Simulation summary

* Si(111) with an overlayer of SiO2, O atom (bonded to 2 Si at 1.63 to 1.67 Å with an angle of 138°; 3.7 Å from the defect's centre; 0.8 Å into the amorphous SiO2 from the interface) at a Si dangling bond (backed by three Si, a centre of the Pb family) (charge -1; 0.4 Å into the Si from the interface) in a stack: HSE06 ΔSCF (remark: atoms' shifts narrowly missed their lab check; one small model of the interface) E_B − ⟨E_B⟩ for O 1s (average taken inside the amorphous SiO2 without the defect) -1.51 eV
* a-HfO2/a-In3GaZn2O8 stack, O atom (bonded to 4 Hf at 2.03 to 2.42 Å; 4.8 Å into the amorphous HfO2 from the interface) in a stack: PBEsol ΔSCF on HSE06 geometries (remark: atoms' shifts narrowly missed their lab check; one small model of the interface; includes this model's interface dipole) core-level shift (CLS) of O 1s from its mean binding energy at interior sites of the amorphous In3GaZn2O8 0.11 eV, O 1s binding energy shift without final-state screening, measured from the average line inside the amorphous In3GaZn2O8 -0.05 eV, final-state (relaxation) component of the O 1s chemical shift referenced to the mean peak position inside the amorphous In3GaZn2O8 0.16 eV
* (0001) face of beta-Si3N4 bearing 6.0 NH2 and 6.0 NH species per square nanometre, O atom (bonded to C and Hf; accepting an H bond from N; one of 4 alike) of intact adsorbed Hf(OMe)4, coverage 0.67 × 10¹⁴ cm⁻²: PBEsol ΔSCF on r²SCAN+rVV10 geometries (remark: not checked against measurements) ΔBE(O 1s) vs. O bonded to C and Hf in Hf(OMe)4(g) -1.64 eV
* amorphous oxide of In and Zn in the atomic ratio 1:1, O atom (neighbours Zn at 1.93 Å (which has 4 O), Zn at 1.97 Å (3 O), In at 2.18 Å (5 O), In at 2.34 Å (5 O); 2.77 Å from the defect) at an O vacancy (charge 0; the missing O was bonded to 2 In and 1 Zn; nearest metals Zn at 1.7 Å, In at 1.7 Å, In at 2.1 Å, In at 3.2 Å and In at 3.4 Å): r²SCAN ΔSCF (remark: not checked against measurements; a learned potential made the glass) O 1s chemical shift in binding energy, referenced to the average of all O sites in the defect-free film 0.22 eV
* amorphous SiO2 between Mo(110) electrodes with 1.8 more O per nm², O atom (bonded to 2 Si at 1.62 to 1.72 Å and 1 Mo at 2.42 Å; 2.3 Å into the amorphous SiO2 from the electrode's outer plane) in a stack: r²SCAN ΔSCF (remark: atoms' shifts narrowly missed their lab check; one small model of the interface; the stack has a lower, rebuilt form; the shift's zero is unsure by a few tenths of an eV) O 1s binding energy shift relative to the average in amorphous SiO2 at 3 to 5.5 Å from the metal -0.03 eV
* bare Ru(0001), O atom (bonded to N) of intact adsorbed NO, coverage 0.99 per nm²: RPBE ΔSCF on r²SCAN+rVV10 geometries (remark: not checked against measurements) O 1s CLS relative to O coordinated to 2 H in an isolated H2O molecule, with the pre-adsorption surface work function added -4.75 eV
* monoclinic HfO2(001) on amorphous SiO2, O atom (bonded to 1 H at 0.96 Å, 1 Si at 1.83 Å and 1 Hf at 2.19 Å; bonded to the added H; 0.7 Å into the amorphous SiO2 from the interface) at interstitial H (charge +1; 1.5 Å into the amorphous SiO2 from the interface) in a stack: HSE06 ΔSCF (remark: atoms' shifts narrowly missed their lab check; one small model of the interface) O 1s binding energy shift with respect to the same atom without the defect 2.51 eV
* Ge(001) with an overlayer of Al2O3, O atom (bonded to 3 Al at 1.76 to 1.89 Å; 4.9 Å into the amorphous Al2O3 from the interface) in a stack: HSE06 ΔSCF (remark: atoms' shifts narrowly missed their lab check; one small model of the interface) core-level shift (CLS) of O 1s from its mean binding energy at interior sites of the amorphous Al2O3 0.10 eV
* amorphous oxide of Ga and Zn in the atomic ratio 5:1, O atom (of a hydroxyl; neighbours Zn at 1.98 Å (which has 5 O), Ga at 2.11 Å (5 O), Ga at 2.18 Å (5 O); H at 0.969 Å; 0.97 Å from the defect) at interstitial H (charge +1; as a hydroxyl; nearest metals Ga at 2.4 Å, Zn at 2.4 Å, Ga at 2.6 Å, Ga at 3.1 Å and Ga at 3.2 Å): r²SCAN ΔSCF (remark: a learned potential made the glass; without the cell's charged background, about 0.2 eV higher per unit of positive charge) O 1s chemical shift in binding energy, referenced to the average of all O sites in the defect-free film 1.43 eV
* 1L MoS2 covered by amorphous HfO2, O atom (bonded to 3 Hf at 1.98 to 2.23 Å; 1.4 Å from the defect's centre; 4.5 Å into the amorphous HfO2 from the interface) at interstitial H (charge +1; 3.7 Å into the amorphous HfO2 from the interface) in a stack: HSE06 ΔSCF on HSE06+D3(BJ) geometries (remark: atoms' shifts narrowly missed their lab check; one small model of the interface) O 1s binding energy shift with respect to the same atom without the defect 0.58 eV
* α-cristobalite SiO2(101) slab with single (Q3) silanols at a coverage of 4.9 nm⁻², O atom (in Cl2HHfO2; bonded to H, O and Hf) of the adsorbed product of the step O-HfCl3* + H2O2 → O-HfCl2(OOH)* + HCl (earlier: HfCl4 binds at O-H and loses Cl as HCl), coverage 0.61 × 10¹⁴ cm⁻²: HSE06 ΔSCF on r²SCAN+rVV10 geometries (remark: not checked against measurements; the product may have lower forms; less sure, as electrons probably drifted into a level that the hole pulls down) BE(O 1s) − BE(O 1s of O bonded to H and O in gaseous H2O2) 0.06 eV
* half-monolayer (2×1) phase of O in triply coordinated sites on Mo(110), O atom (bonded to S, and to Mo of the surface) of intact adsorbed MeSO3H, coverage 0.89 × 10¹⁴ cm⁻²: PBEsol ΔSCF on r²SCAN+rVV10 geometries (remark: not checked against measurements; at best metastable, as a reacted form is lower) core-level O 1s binding-energy shift (relative to O bonded to S in gaseous MeSO3H, after adding the adsorbate-free surface's work function) -1.14 eV
* amorphous In-Ga-Zn-O (In:Ga:Zn = 4:1:1), O atom (neighbours Zn at 2.04 Å (which has 4 O), In at 2.09 Å (5 O), Ga at 2.11 Å (5 O), In at 2.16 Å (6 O); 2.79 Å from the defect) at interstitial H (charge -1; as H on metal; nearest metals In at 1.9 Å, In at 2.1 Å, In at 2.9 Å, In at 3.0 Å and Zn at 3.4 Å): r²SCAN ΔSCF (remark: not checked against measurements; a learned potential made the glass; usually not the lowest form at this charge; without the cell's charged background, about 0.2 eV higher per unit of positive charge) O 1s chemical shift in binding energy, referenced to the average of all O sites in the defect-free film -0.23 eV
* clean Ir(111), O atom (bonded to Mo, and to Ir of the surface) of intact adsorbed MoO2Cl2, coverage 0.98 × 10¹⁴ cm⁻²: RPBE ΔSCF on r²SCAN+rVV10 geometries (remark: not checked against measurements; partly dissociated, with a bond stretched by over 18%; at best metastable, as a reacted form is lower) ΔBE(O 1s) vs. O bonded to Mo in MoO2Cl2(g) (adsorbate-free surface work function Φ added) -3.18 eV
* amorphous In-Ga-Zn-O (In:Ga:Zn = 3:1:2), hydroxyl's O at interstitial H (charge -1; with two electrons trapped on metals): r²SCAN ΔSCF (remark: a learned potential made the glass; without the cell's charged background, about 0.2 eV higher per unit of positive charge; most sites may ionize in a larger cell; some sites aren't minima in HSE06; some sites include a lasting rearrangement of the glass; most sites are probably less stable than at charge +1) O 1s ⟨ΔE_b⟩ over 20 sites (zero at the mean O binding energy of the film without defects) 1.30 eV, O 1s BE shift vs. the defect-free film's O mean (lowest of 20 sites) 0.42 eV, shift in O 1s core-electron binding energy (ΔCEBE) from the O average of the film without defects, maximum of 20 sites 2.40 eV, average O 1s binding energy of the 6 sites bonded to 2 In and 1 Zn minus the average for O in the defect-free film 1.52 eV, average O 1s binding energy of the 3 sites bonded to 1 In and 1 Ga minus the average for O in the defect-free film 1.43 eV
* 4H-SiC in P63mc, As on Si's site next to interstitial O, 4H polytype, charge +1, on the Si site with 4 C at 1.88 to 1.89 Å and the C site with 4 Si at 1.88 to 1.90 Å, atom: O with 1 C at 1.38 Å and 2 Si at 1.60 to 2.05 Å, part of the defect: PBEsol ΔSCF on r²SCAN geometries (remark: such values missed their lab check) ΔE_B(O 1s) relative to O_C (q = +2) -1.44 eV
* bare cubic TaN(100), distorted, O atom (bonded to C, and to Ta of the surface) of intact adsorbed HCOOH, coverage 0.65 per nm²: r²SCAN ΔSCF on r²SCAN+rVV10 geometries (remark: not checked against measurements; the thin slab distorts; the surface is metastable, as it has a lower form; the slab is probably too thin, so it may be 0.4 eV off; at best metastable, as a reacted form is lower) ΔBE(O 1s) vs. O bonded to C in HCOOH(g) (adsorbate-free surface work function Φ added) -3.84 eV, initial-state O 1s chemical shift referenced to C-bonded O in the free HCOOH molecule, after adding the surface's pre-adsorption work function -0.54 eV, O 1s core-level shift minus its initial-state part, both relative to O bonded to C in gas-phase HCOOH and with the adsorbate-free surface work function added -3.30 eV
* 4H-SiC with SiO2 films on its polar faces (model 3), O atom (bonded to 1 C at 1.46 Å and 1 Si at 1.65 Å with an angle of 110°; 0.6 Å into the amorphous SiO2 from the interface at the C face (000-1) of 4H-SiC) in a stack: r²SCAN ΔSCF on HSE06 geometries (remark: atoms' shifts narrowly missed their lab check; one small model of the interface) core-level shift (CLS) of O 1s from its mean binding energy at interior sites of the amorphous SiO2 -0.94 eV
* monoclinic HfO2, Rh atom occupying a Hf lattice site, charge -1, atom: O with 3 Hf at 2.14 to 2.26 Å and 1 Rh at 2.23 Å, 2.2 Å from the defect: PBEsol ΔSCF on r²SCAN geometries (remark: such values missed their lab check) O 1s BE shift referenced to the same crystallographic site in the pristine host -0.58 eV, ΔE_B(O 1s) relative to the perfect-crystal O site average -0.34 eV
* AlN(0001) with 0.75 ML NH2 and 0.25 ML NH3 together capping every top Al atom, O atom (bonded to Mo; accepting an H bond from N; one of 2 alike) of intact adsorbed MoO2Cl2, coverage 1.00 × 10¹⁴ cm⁻²: PBEsol ΔSCF on r²SCAN+rVV10 geometries (remark: not checked against measurements; the slab has an unscreened polarization field; less sure, as electrons probably drifted into a level that the hole pulls down) O 1s binding energy shift relative to O bonded to Mo in gas-phase MoO2Cl2 -3.19 eV
* SiO2/GaN stack with interfaces on the polar GaN faces, O atom (bonded to 1 H at 1.03 Å, 1 Si at 1.65 Å and 1 Ga at 1.94 Å; bonded to the added H; 1.8 Å into the amorphous SiO2 from the interface at the N face (000-1) of GaN) at interstitial H (charge +1; 2.4 Å into the amorphous SiO2 from the interface at the N face (000-1) of GaN) in a stack: PBEsol ΔSCF on HSE06 geometries (remark: atoms' shifts narrowly missed their lab check; one small model of the interface) O 1s binding energy shift with respect to the same atom without the defect 2.92 eV, O 1s core-level shift in the initial-state approximation, with respect to the same atom in the absence of the defect 2.71 eV, final-state component of the O 1s CLS vs. the same atom in the defect-free cell 0.21 eV
* amorphous In-Ga-Zn-O (In:Ga:Zn = 3:1:1), O atom (of a hydroxyl; neighbours Zn at 2.07 Å (which has 5 O), Zn at 2.24 Å (4 O), In at 2.27 Å (6 O); H at 0.982 Å; 0.98 Å from the defect) at interstitial H (charge -1; as a hydroxyl; nearest metals Zn at 2.3 Å, Zn at 2.4 Å, Ga at 2.5 Å, Ga at 2.6 Å and In at 2.6 Å): r²SCAN ΔSCF (remark: a learned potential made the glass; it may ionize in a larger cell; metals trap two of the electrons, and in HSE06 such forms are almost never as stable as charge +1; without the cell's charged background, about 0.2 eV higher per unit of positive charge) O 1s chemical shift in binding energy, referenced to the average of all O sites in the defect-free film 1.42 eV
* amorphous In-Ga oxide (In:Ga = 1:5), O atom (neighbours Ga at 1.86 Å (which has 5 O), Ga at 1.91 Å (3 O), Ga at 1.95 Å (5 O); 2.29 Å from the defect) at an O vacancy holding one H (charge -1; as H on metal; the missing O was bonded to 3 Ga; nearest metals Ga at 1.9 Å, Ga at 2.0 Å, Ga at 2.6 Å, Ga at 3.2 Å and Ga at 3.4 Å): LAK ΔSCF on r²SCAN geometries (remark: not checked against measurements; a learned potential made the glass; metals trap two of the electrons, and in HSE06 such forms are almost never as stable as charge +1; without the cell's charged background, about 0.2 eV higher per unit of positive charge) O 1s chemical shift in binding energy, referenced to the average of all O sites in the defect-free film -0.94 eV
* Si(001) with an overlayer of Si4O5N2, O atom (bonded to 2 Si at 1.62 to 1.66 Å with an angle of 121°; 3.3 Å from the defect's centre; 1.8 Å into the Si from the interface) at a Si dangling bond (backed by three Si, a model of the Pb1 centre) (charge +1; 1.4 Å into the Si from the interface) in a stack: HSE06 ΔSCF (remark: atoms' shifts narrowly missed their lab check; one small model of the interface; includes this model's interface dipole) E_B − ⟨E_B⟩ for O 1s (average taken inside the amorphous Si4O5N2 without the defect) -0.89 eV